Calculated properties

Task: estimate the r²SCAN+U+rVV10 result for CoH10O16P4 (P-1).
Answer: second-order elastic constant C11 67.8 GPa, second-order elastic constant C12 34.5 GPa, second-order elastic constant C13 19.6 GPa, second-order elastic constant C22 83.1 GPa, second-order elastic constant C23 17.4 GPa and second-order elastic constant C33 46.0 GPa

Q: What does DFT (r2SCAN) give for Ce2Rh3Si5 (Ibam)?
A: The second-order elastic constant C44 is 94.1 GPa, the second-order elastic constant C55 is 61.6 GPa and the second-order elastic constant C66 is 92.2 GPa.

Q: What does DFT (r2SCAN) give for O26S4Te4Tm4 (P-1)?
A: The second-order elastic constant C24 is -1.6 GPa, the second-order elastic constant C25 is -3.9 GPa, the second-order elastic constant C26 is 15.3 GPa, the second-order elastic constant C34 is -8.2 GPa, the second-order elastic constant C35 is -4.6 GPa and the second-order elastic constant C36 is 9.8 GPa.

Task: estimate the r²SCAN+rVV10 result for AgCd2GaSe4 (Cm).
Answer: second-order elastic constant C44 14.3 GPa, second-order elastic constant C55 15.7 GPa, second-order elastic constant C66 12.1 GPa, second-order elastic constant C15 9.2 GPa, second-order elastic constant C25 -1.3 GPa and second-order elastic constant C35 -0.1 GPa

Q: What does DFT (r2SCAN) give for AgCrTaS4 (Imma)?
A: The second-order elastic constant C11 is 121 GPa, the second-order elastic constant C12 is 53.4 GPa, the second-order elastic constant C13 is 65.9 GPa, the second-order elastic constant C22 is 119 GPa, the second-order elastic constant C23 is 77.6 GPa and the second-order elastic constant C33 is 112 GPa.

Task: estimate the r²SCAN+rVV10 result for HgBeTe2 (Pna21).
Answer: second-order elastic constant C44 20.5 GPa, second-order elastic constant C55 19.8 GPa and second-order elastic constant C66 24.0 GPa

Q: What does r²SCAN+rVV10 give for Bi4SnTe7 (P-3m1)?
A: The second-order elastic constant C11 is 72.0 GPa, the second-order elastic constant C12 is 18.9 GPa, the second-order elastic constant C13 is 20.3 GPa, the second-order elastic constant C33 is 35.5 GPa, the second-order elastic constant C44 is 22.8 GPa and the second-order elastic constant C14 is 11.7 GPa.

Task: estimate the r²SCAN+U result for MnAlO4 (I41md).
Answer: second-order elastic constant C11 453 GPa, second-order elastic constant C12 65.5 GPa, second-order elastic constant C13 125 GPa, second-order elastic constant C33 462 GPa, second-order elastic constant C44 114 GPa and second-order elastic constant C66 39.3 GPa

Q: What does DFT (r2SCAN) give for BaO8P2Th (C2/c)?
A: The second-order elastic constant C11 is 112 GPa, the second-order elastic constant C12 is 56.8 GPa, the second-order elastic constant C13 is 55.9 GPa, the second-order elastic constant C22 is 146 GPa, the second-order elastic constant C23 is 52.5 GPa and the second-order elastic constant C33 is 96.4 GPa.

Q: What does DFT (r2SCAN) give for BaGe2Mn3 (P6_3/mmc)?
A: The second-order elastic constant C11 is 105 GPa, the second-order elastic constant C12 is 54.7 GPa, the second-order elastic constant C13 is 24.8 GPa, the second-order elastic constant C33 is 103 GPa and the second-order elastic constant C44 is 34.5 GPa.

Task: estimate the DFT (r2SCAN) result for Al4Mn3 (C2/m).
Answer: second-order elastic constant C11 201 GPa, second-order elastic constant C12 26.9 GPa, second-order elastic constant C13 58.2 GPa, second-order elastic constant C22 135 GPa, second-order elastic constant C23 32.8 GPa and second-order elastic constant C33 107 GPa

Task: estimate the r²SCAN+U result for CrO6TiV2 (R3).
Answer: second-order elastic constant C15 17.2 GPa

Task: estimate the DFT (r2SCAN) result for AlCuHf (Imma).
Answer: second-order elastic constant C44 85.8 GPa, second-order elastic constant C55 79.8 GPa and second-order elastic constant C66 84.1 GPa

Task: estimate the DFT (r2SCAN) result for Fe2GeTa (Fm-3m).
Answer: second-order elastic constant C11 303 GPa, second-order elastic constant C12 139 GPa and second-order elastic constant C44 114 GPa

Task: estimate the DFT (r2SCAN) result for topaz (Al2F2O4Si).
Answer: second-order elastic constant C44 134 GPa, second-order elastic constant C55 131 GPa and second-order elastic constant C66 109 GPa

Task: estimate the DFT (r2SCAN) result for SrSi2 (P-3m1).
Answer: second-order elastic constant C11 138 GPa, second-order elastic constant C12 46.6 GPa, second-order elastic constant C13 30.4 GPa, second-order elastic constant C33 78.2 GPa, second-order elastic constant C44 47.3 GPa and second-order elastic constant C14 -22.7 GPa

Task: estimate the r²SCAN+rVV10 result for AuCuRb2S2 (C2/m).
Answer: second-order elastic constant C46 0.0 GPa

Q: What does DFT (r2SCAN) give for La2ScSn2 (P4/mbm)?
A: The second-order elastic constant C11 is 104 GPa, the second-order elastic constant C12 is 32.2 GPa, the second-order elastic constant C13 is 43.9 GPa, the second-order elastic constant C33 is 103 GPa, the second-order elastic constant C44 is 55.3 GPa and the second-order elastic constant C66 is 30.9 GPa.

Q: What does DFT (r2SCAN) give for Ge2K2O6Zn (C222_1)?
A: The second-order elastic constant C44 is 18.3 GPa, the second-order elastic constant C55 is 33.9 GPa and the second-order elastic constant C66 is 17.4 GPa.

Task: estimate the DFT (r2SCAN) result for Ag7Zn2Ga2 (Imm2).
Answer: second-order elastic constant C11 142 GPa, second-order elastic constant C12 91.6 GPa, second-order elastic constant C13 65.0 GPa, second-order elastic constant C22 101 GPa, second-order elastic constant C23 90.7 GPa and second-order elastic constant C33 134 GPa

Q: What does DFT (r2SCAN) give for I6O18PtRb2 (R-3)?
A: The second-order elastic constant C11 is 62.3 GPa, the second-order elastic constant C12 is 20.8 GPa, the second-order elastic constant C13 is 10.7 GPa, the second-order elastic constant C33 is 49.4 GPa, the second-order elastic constant C44 is 21.7 GPa and the second-order elastic constant C14 is -1.9 GPa.

Task: estimate the DFT (r2SCAN) result for Si4Ti2Y (Immm).
Answer: second-order elastic constant C11 215 GPa, second-order elastic constant C12 80.1 GPa, second-order elastic constant C13 91.0 GPa, second-order elastic constant C22 174 GPa, second-order elastic constant C23 67.4 GPa and second-order elastic constant C33 274 GPa

Q: What does DFT (r2SCAN) give for As2CrRh (Pmn2_1)?
A: The second-order elastic constant C11 is 194 GPa, the second-order elastic constant C12 is 98.8 GPa, the second-order elastic constant C13 is 87.2 GPa, the second-order elastic constant C22 is 213 GPa, the second-order elastic constant C23 is 102 GPa and the second-order elastic constant C33 is 202 GPa.

Q: What does r²SCAN+rVV10 give for K2CeAg2Se4 (C2/m)?
A: The second-order elastic constant C44 is 12.5 GPa, the second-order elastic constant C55 is 17.6 GPa, the second-order elastic constant C66 is 20.9 GPa, the second-order elastic constant C15 is 0.5 GPa, the second-order elastic constant C25 is -0.8 GPa and the second-order elastic constant C35 is -0.6 GPa.